DFT results

Calculations on an In atom (bonded to 6 O at 2.08 to 2.40 Å) in a-InGaZnO (In:Ga:Zn = 3:2:1) (quenched structure 7, no defects) with DFT (r2SCAN) (remark: such values missed their lab check, which had only other elements; a learned potential made the glass) yield a ¹¹⁵In quadrupolar coupling constant C_Q of -232 MHz and an EFG asymmetry parameter η of 0.43.
Calculations on an In atom (neighbours O at 2.18, 2.21, 2.23, 2.29 and 2.43 Å; H at 1.72 Å; nearest metal Ga at 3.04 Å; 1.72 Å from the defect) at interstitial H (charge -1; as H on metal; nearest metals In at 1.7 Å, In at 3.0 Å, Ga at 3.1 Å, Ga at 3.3 Å and Ga at 3.6 Å) in amorphous In-Ga-Zn oxide (In:Ga:Zn = 2:3:1) with HSE06 on r²SCAN geometries (remark: such values missed their lab check, which had only other elements; a learned potential made the glass; usually not the lowest form at this charge) yield a ¹¹⁵In quadrupolar coupling constant C_Q of -429 MHz and an EFG asymmetry parameter η of 0.18.
With LAK on r²SCAN geometries, we obtain for an In atom (bonded to 6 O; 3.68 Å from the defect) at an O vacancy (charge 0; the missing O was bonded to 4 In; nearest metals In at 2.0 Å, In at 2.0 Å, In at 2.5 Å, In at 2.6 Å and In at 3.3 Å) in amorphous In-Zn oxide (In:Zn = 2:1) (remark: such values missed their lab check, which had only other elements; a learned potential made the glass; it may ionize in a larger cell; includes a lasting rearrangement of the glass) a ¹¹⁵In quadrupolar coupling constant C_Q of -192 MHz.
Calculations on an In atom (with a share of the trapped electrons; neighbours O at 2.13, 2.24, 2.32 and 2.38 Å; nearest metal In at 2.84 Å; 3.28 Å from the defect) at interstitial H (charge -1; as a hydroxyl; nearest metals In at 2.7 Å, Zn at 2.7 Å, Ga at 2.8 Å, Zn at 2.8 Å and Zn at 3.3 Å) in amorphous In-Ga-Zn oxide (In:Ga:Zn = 5:1:6) with LAK on r²SCAN geometries (remark: such values missed their lab check, which had only other elements; a learned potential made the glass; it may ionize in a larger cell; metals trap two of the electrons, and in HSE06 such forms are almost never as stable as charge +1) yield a ¹¹⁵In quadrupolar coupling constant C_Q of -321 MHz and an EFG asymmetry parameter η of 0.42.
With DFT (r2SCAN), we obtain for an In atom (with a share of the trapped electrons; neighbours O at 2.20, 2.20, 2.26, 2.27 and 2.42 Å; nearest metal In at 2.84 Å; 3.72 Å from the defect) at interstitial H (charge -1; as a hydroxyl; nearest metals In at 2.5 Å, In at 2.6 Å, In at 2.7 Å, Ga at 2.8 Å and Ga at 3.1 Å) in a-In-Ga-O (cation ratio In:Ga = 2:1) (remark: such values missed their lab check, which had only other elements; a learned potential made the glass; metals trap two of the electrons, and in HSE06 such forms are almost never as stable as charge +1; includes a lasting rearrangement of the glass; the sign means little, as η is near 1) a ¹¹⁵In quadrupolar coupling constant C_Q of -209 MHz and an EFG asymmetry parameter η of 0.94.
With HSE06 on r²SCAN geometries, we obtain for an In atom (bonded to 5 O at 2.08 to 2.17 Å) in amorphous In-Ga-Zn oxide (In:Ga:Zn = 10:1:1) (defect-free, quenched sample 7) (remark: such values missed their lab check, which had only other elements; a learned potential made the glass) a ¹¹⁵In quadrupolar coupling constant C_Q of 164 MHz.
With HSE06 on r²SCAN geometries, we obtain for an In atom (bonded to 5 O at 2.06 to 2.31 Å) in a-In-Zn-O (cation ratio In:Zn = 1:2) (quenched structure 5, no defects) (remark: such values missed their lab check, which had only other elements; a learned potential made the glass; the sign means little, as η is near 1) a ¹¹⁵In quadrupolar coupling constant C_Q of 243 MHz.
Calculations on an In atom (bonded to 6 O at 2.09 to 2.34 Å) in a-InGaZnO (In:Ga:Zn = 3:1:1) (quenched structure 7, no defects) with HSE06 on r²SCAN geometries (remark: such values missed their lab check, which had only other elements; a learned potential made the glass) yield a ¹¹⁵In quadrupolar coupling constant C_Q of -184 MHz.
Calculations on an In atom (bonded to 5 O; 3.20 Å from the defect) at an O vacancy with one H 2.6 Å away (charge +1; as H on metal; the missing O was bonded to 1 In and 3 Zn; the metals nearest to the vacant site are Zn at 2.4 Å, Zn at 2.6 Å, Zn at 2.7 Å, In at 2.9 Å and Zn at 3.1 Å) in amorphous In-Zn oxide (In:Zn = 1:5) with DFT (r2SCAN) (remark: such values missed their lab check, which had only other elements; a learned potential made the glass; includes a lasting rearrangement of the glass) yield a ¹¹⁵In quadrupolar coupling constant C_Q of -196 MHz and an EFG asymmetry parameter η of 0.43.
Calculations on an In atom (bonded to 5 O; 3.90 Å from the defect) at interstitial H (charge +1; as a hydroxyl; nearest metals In at 2.5 Å, In at 2.6 Å, In at 2.7 Å, In at 2.8 Å and In at 3.2 Å) in a-In-Zn-O (cation ratio In:Zn = 5:1) with HSE06 on r²SCAN geometries (remark: such values missed their lab check, which had only other elements; a learned potential made the glass) yield a ¹¹⁵In quadrupolar coupling constant C_Q of -184 MHz.
With HSE06 on r²SCAN geometries, we obtain for an In atom (bonded to 5 O at 2.04 to 2.29 Å) in a-In-Ga-O (cation ratio In:Ga = 1:1) (quenched structure 5, no defects) (remark: such values missed their lab check, which had only other elements; a learned potential made the glass) a ¹¹⁵In quadrupolar coupling constant C_Q of 205 MHz.
Calculations on an In atom (bonded to 5 O; to 6 O without the defect; 2.30 Å from the defect) at an O vacancy (charge 0; the missing O was bonded to 2 In and 2 Zn; nearest metals In at 1.6 Å, Zn at 1.8 Å, In at 2.3 Å, Zn at 2.5 Å and Zn at 3.4 Å) in a-InGaZnO (In:Ga:Zn = 2:1:3) with LAK on r²SCAN geometries (remark: such values missed their lab check, which had only other elements; a learned potential made the glass; the sign means little, as η is near 1) yield a ¹¹⁵In quadrupolar coupling constant C_Q of 170 MHz.
With DFT (r2SCAN), we obtain for an In atom (bonded to 5 O; 3.54 Å from the defect) at an O vacancy with one H 3.0 Å away (charge -1; as H on metal; the missing O was bonded to 1 In and 3 Zn; the metals nearest to the vacant site are Zn at 1.4 Å, Zn at 1.5 Å, In at 2.1 Å, Zn at 2.5 Å and Zn at 3.2 Å) in a-In-Zn-O (cation ratio In:Zn = 1:3) (remark: such values missed their lab check, which had only other elements; a learned potential made the glass; it may ionize in a larger cell; metals trap two of the electrons, and in HSE06 such forms are almost never as stable as charge +1) a ¹¹⁵In quadrupolar coupling constant C_Q of -175 MHz and an EFG asymmetry parameter η of 0.70.
Calculations on an In atom (bonded to 6 O; 2.95 Å from the defect) at interstitial H (charge -1; as H on metal; nearest metals Ga at 1.6 Å, In at 2.1 Å, Ga at 2.8 Å, Ga at 2.8 Å and Ga at 2.8 Å) in a-In-Ga-O (cation ratio In:Ga = 1:2) with LAK on r²SCAN geometries (remark: such values missed their lab check, which had only other elements; a learned potential made the glass; usually not the lowest form at this charge) yield a ¹¹⁵In quadrupolar coupling constant C_Q of -284 MHz.
With HSE06 on r²SCAN geometries, we obtain for an In atom (bonded to 5 O; to 6 O without the defect; 2.48 Å from the defect) at an O vacancy (charge +2; the missing O was bonded to 4 In; nearest metals In at 2.5 Å, In at 2.5 Å, In at 2.5 Å, In at 2.7 Å and In at 3.5 Å) in amorphous In2O3 (remark: such values missed their lab check, which had only other elements; a learned potential made the glass) a ¹¹⁵In quadrupolar coupling constant C_Q of 260 MHz.
With DFT (r2SCAN), we obtain for an In atom (bonded to 6 O; 3.83 Å from the defect) at an O vacancy with one H 2.8 Å away (charge -1; as H on metal; the missing O was bonded to 3 In; the metals nearest to the vacant site are In at 1.9 Å, In at 2.0 Å, In at 2.5 Å, In at 3.1 Å and In at 3.2 Å) in amorphous In-Ga-Zn oxide (In:Ga:Zn = 4:2:3) (remark: such values missed their lab check, which had only other elements; a learned potential made the glass; metals trap two of the electrons, and in HSE06 such forms are almost never as stable as charge +1) a ¹¹⁵In quadrupolar coupling constant C_Q of -284 MHz and an EFG asymmetry parameter η of 0.69.
Calculations on an In atom (bonded to 6 O at 2.05 to 2.42 Å) in amorphous In-Ga-Zn oxide (In:Ga:Zn = 2:1:2) (defect-free, quenched sample 7) with DFT (r2SCAN) (remark: such values missed their lab check, which had only other elements; a learned potential made the glass) yield a ¹¹⁵In quadrupolar coupling constant C_Q of -162 MHz and an EFG asymmetry parameter η of 0.26.
Calculations on an In atom (bonded to 6 O; 2.48 Å from the defect) at interstitial H (charge +1; as a hydroxyl; nearest metals Zn at 2.4 Å, In at 2.5 Å, Zn at 2.5 Å, In at 2.6 Å and Zn at 2.7 Å) in amorphous In-Ga-Zn oxide (In:Ga:Zn = 1:1:4) with DFT (r2SCAN) (remark: such values missed their lab check, which had only other elements; a learned potential made the glass; includes a lasting rearrangement of the glass) yield a ¹¹⁵In quadrupolar coupling constant C_Q of 251 MHz and an EFG asymmetry parameter η of 0.84.
Calculations on an In atom (bonded to 6 O; 3.48 Å from the defect) at an O vacancy holding one H (charge -1; as H on metal; the missing O was bonded to 2 In and 2 Ga; nearest metals Ga at 1.8 Å, In at 2.3 Å, In at 2.6 Å, Ga at 3.4 Å and Ga at 3.5 Å) in a-In-Ga-O (cation ratio In:Ga = 3:1) with LAK on r²SCAN geometries (remark: such values missed their lab check, which had only other elements; a learned potential made the glass; the structure isn't a minimum in HSE06; it may ionize in a larger cell; metals trap two of the electrons, and in HSE06 such forms are almost never as stable as charge +1; includes a lasting rearrangement of the glass) yield a ¹¹⁵In quadrupolar coupling constant C_Q of 68 MHz.
With HSE06 on r²SCAN geometries, we obtain for an In atom (bonded to 4 O; to 5 O without the defect; 2.71 Å from the defect) at an O vacancy (charge +2; the missing O was bonded to 4 In; nearest metals In at 2.6 Å, In at 2.7 Å, In at 2.7 Å, In at 2.8 Å and Zn at 3.4 Å) in a-In-Zn-O (cation ratio In:Zn = 1:1) (remark: such values missed their lab check, which had only other elements; a learned potential made the glass; includes a lasting rearrangement of the glass) a ¹¹⁵In quadrupolar coupling constant C_Q of -197 MHz.
With DFT (r2SCAN), we obtain for an In atom (bonded to 6 O at 2.17 to 2.26 Å) in a-InGaZnO (In:Ga:Zn = 4:1:1) (quenched structure 5, no defects) (remark: such values missed their lab check, which had only other elements; a learned potential made the glass) a ¹¹⁵In quadrupolar coupling constant C_Q of 77 MHz and an EFG asymmetry parameter η of 0.73.
With HSE06 on r²SCAN geometries, we obtain for an In atom (bonded to 6 O; 2.71 Å from the defect) at interstitial H (charge +1; as a hydroxyl; nearest metals In at 2.7 Å, Zn at 2.9 Å, In at 3.0 Å, Zn at 3.0 Å and In at 3.0 Å) in a-InGaZnO (In:Ga:Zn = 2:2:1) (remark: such values missed their lab check, which had only other elements; a learned potential made the glass; includes a lasting rearrangement of the glass) a ¹¹⁵In quadrupolar coupling constant C_Q of -231 MHz.
With DFT (r2SCAN), we obtain for an In atom (bonded to 5 O; 2.66 Å from the defect) at interstitial H (charge -1; as a hydroxyl; nearest metals Ga at 2.6 Å, In at 2.7 Å, Ga at 2.8 Å, Ga at 2.9 Å and Ga at 3.2 Å) in a-In-Ga-O (cation ratio In:Ga = 1:5) (remark: such values missed their lab check, which had only other elements; a learned potential made the glass; metals trap two of the electrons, and in HSE06 such forms are almost never as stable as charge +1; includes a lasting rearrangement of the glass) a ¹¹⁵In quadrupolar coupling constant C_Q of -335 MHz and an EFG asymmetry parameter η of 0.54.
Calculations on an In atom (bonded to 6 O; 3.41 Å from the defect) at an O vacancy with one H 2.7 Å away (charge -1; as H on metal; the missing O was bonded to 1 Ga and 2 Zn; the metals nearest to the vacant site are Ga at 1.4 Å, Zn at 1.8 Å, Ga at 2.9 Å, Zn at 3.4 Å and Ga at 3.7 Å) in amorphous InGaZnO4 of low density (5.53 g/cm³) with LAK on r²SCAN geometries (remark: such values missed their lab check, which had only other elements; a learned potential made the glass; metals trap two of the electrons, and in HSE06 such forms are almost never as stable as charge +1) yield a ¹¹⁵In quadrupolar coupling constant C_Q of 137 MHz.